## Tl2NpCl4F2 [C2/m]
r²SCAN+rVV10 results
effective density of states in the valence band at 300 K: 1.1e+21 cm^-3
energy separation to the next valence band of the same spin: 0.00 eV
energy spacing ΔE between the α- and β-spin valence-band tops: 0.96 eV

## triclinic C₁₂H₁₆N₆NiO₂S₂ [P-1]
r²SCAN+rVV10 results
effective density of states in the valence band at 300 K: 7.1e+20 cm^-3
energy separation to the next valence band of the same spin: 0.03 eV
energy spacing ΔE between the α- and β-spin valence-band tops: 0.00 eV

## Ce2(CN2)NCl [Cmmm]
r2SCAN meta-GGA results
effective density of states in the valence band at 300 K: 6e+20 cm^-3
energy separation to the next valence band of the same spin: 0.03 eV
energy spacing ΔE between the α- and β-spin valence-band tops: 1.96 eV

## tetragonal CuZnF₄ [I-4]
r2SCAN meta-GGA results
effective density of states in the valence band at 300 K: 8e+20 cm^-3
energy separation to the next valence band of the same spin: 0.63 eV
energy spacing ΔE between the α- and β-spin valence-band tops: 0.27 eV

## K3CrPu2S6 [C2/m]
r2SCAN meta-GGA results
effective density of states in the valence band at 300 K: 6.3e+19 cm^-3
energy separation to the next valence band of the same spin: 0.03 eV
energy spacing ΔE between the α- and β-spin valence-band tops: 1.64 eV

## tetragonal Cs₂VI₂Br₄ [I4/mmm]
r²SCAN+U+rVV10 results
effective density of states in the valence band at 300 K: 7.6e+19 cm^-3
energy separation to the next valence band of the same spin: 0.00 eV
energy spacing ΔE between the α- and β-spin valence-band tops: 0.00 eV

## monoclinic K₂CeScS₄ [P2/m]
r²SCAN+rVV10 results
effective density of states in the valence band at 300 K: 1.2e+21 cm^-3
energy separation to the next valence band of the same spin: 1.95 eV
energy spacing ΔE between the α- and β-spin valence-band tops: 1.99 eV

## monoclinic Cs₂Pu₃RuO₁₂ [C2/m]
r2SCAN meta-GGA results
effective density of states in the valence band at 300 K: 1.7e+20 cm^-3
energy separation to the next valence band of the same spin: 0.30 eV
energy spacing ΔE between the α- and β-spin valence-band tops: 1.08 eV